Computed values

At the DFT (r2SCAN) level, Ag4Mg7La3 (space group C2/m) shows a states at the Fermi level of 0.71 per eV per atom. According to DFT (r2SCAN), PdNb2Se5 (space group C2/m) has a states at the Fermi level of 0.30 per eV per atom. According to DFT (r2SCAN), Al5Co4V (space group P4/mmm) has a states at the Fermi level of 0.19 per eV per atom. At the DFT (r2SCAN) level, AlCu2LaGe (space group P4/nmm) shows a states at the Fermi level of 0.39 per eV per atom.